* Ca₂HgP₂ (I4/mmm, #139): r2SCAN calculated bandgap 0.24 eV